Simulation summary

* trigonal Pt2 S1 Se5 Zr1 (P3m1, No. 156): rVV10 DOS within ~0.2 eV of EF 0.138 states/eV per atom
* cubic Ga1 Mn2 Ti1 (Fm-3m, No. 225): MGGAC (remark: doubtful) net spin moment 1.27 Bohr magnetons per atom
* orthorhombic Nb1 Pt2 W1 (Pmmm, No. 47): AM05 DOS within ~0.2 eV of EF 0.754 states/eV per atom, mean carrier speed at the Fermi energy 4.068 10⁵ m/s
* TaPdAl (I4mm): r2SCAN+D3(BJ) average volume per atom 15.2 A^3/atom
* tetragonal Cd1 Ga1 Ni2 (P4/mmm, No. 123): r²SCAN basal-plane resistivity scaling figure of merit (ρ0λ) 7.800 10⁻¹⁶ Ω m², bulk resistivity × MFP, c direction 9.305 10⁻¹⁶ Ω m²
* trigonal O6 S1 Sn1 Sr1 (P312, No. 149): GGA-PBEsol E_form -1.72 eV/atom
* VMnFeSn (F-43m), on the lattice of TaMnFeSn: PET-OMat-S (machine-learned potential) (remark: without LO-TO splitting) highest optical phonon frequency at Γ 224 cm⁻¹
* rhombohedral Cu3 Mg2 S4 Te1 (R3m, No. 160), -3% axial strain in the [0001] direction: HSE06 average volume per atom 20.9 A^3/atom
* TiW6Ga (Amm2): PET-OMat-S (machine-learned potential) K0 231 GPa
* monoclinic Lu3 N2 O3 Sc1 (Cm, No. 8): GGA-PBEsol calculated E_gap 1.90 eV
* tetragonal Be1 C1 N2 (I-42d, No. 122): r²SCAN unit cell dimension a 7.722 Å, c-axis length 5.053 Å, crystallographic density Dx 2.162 g cm⁻³, mean nearest-neighbour (NN) spacing 1.345 Å, mean separation ⟨d⟩ between carbon and its 2 closest neighbors 1.219 Å
* rhombohedral Be1 Mg2 Te5 Zn2 (R3m, No. 160), +1.2% axial strain in the [1-100] direction: GGA-PBEsol frequency of the lowest Γ-point optical mode (negative values denote imaginary frequencies) 24.61 cm⁻¹, mean electronic dielectric constant ε∞ 7.292, polarization-averaged long-wavelength refractive index 2.700